Simulation summary

r²SCAN with HSE06's shift predicts that Ta0.61Al0.19Nb0.12Si0.08O2.27 glass (remark: a learned potential made the glass) has a computed Tauc-plot optical bandgap of 4.576 eV and a n(633 nm) of 1.971.

r²SCAN with HSE06's shift predicts that Zr0.87Ti0.13O2 glass (remark: a learned potential made the glass) has a computed Tauc-plot optical bandgap of 4.442 eV and a n(633 nm) of 2.241.